Computed values

[r²SCAN+D3(BJ)-ATM+SOC] Pt₆Rh₂Ru in C2/m, neutral antisite Ru on the Rh sublattice (Ru(Rh)), supercell of 36 atoms: mean density of states in a window of roughly ±0.4 eV centred on EF = 1.342 states/eV per atom
[DFT-PBEsol] YRu4As10P2 in P1: mean density of states in a window of roughly ±0.4 eV centred on EF = 0.348 states/eV per atom, mixing energy relative to YRu₄P₁₂ and YRu₄As₁₂ in the Im-3 structure = 9.209 meV per atom
[PET-OMat-S (machine-learned potential)] In₃Pt₂La₃ in P-62m: lowest ω_opt(Γ) (< 0 if imaginary) = 49.47 1/cm
[DFT-r2SCAN] CuPd₇As₂ in I4/mmm: a-axis lattice constant = 3.978 Å, lattice parameter c = 19.82 Å, density = 10.14 g/cm^3, mean nearest-neighbor separation = 2.539 Å, minimum nearest-neighbour distance = 2.464 Å
[DFT-PBEsol] SnInPd₄Ca₂ in P-3m1: V/N = 20.1 Å^3/atom
[DFT-PBEsol] Zr₅ScN₆ in C2/m, Hf on the Zr site (Hf(Zr)) (site 3 of 3), substituted fraction x = 1/15: mean density of states in a window of roughly ±0.4 eV centred on EF = 0.300 states/eV per atom
[DFT-HSE06] ordered PdIn₀.₅Ga₀.₅(11-20) surface in P6₃/mmc, film 8.3 angstroms in thickness: theoretical E_gap = 0.00 eV
[r²SCAN+D3(BJ)] AlGa₅As₂Sb₄ in Pm, neutral vacant Sb site (Va(Sb)) (site 3 of 4), 24-atom supercell, elemental reference states: formation energy E_f = 3.13 eV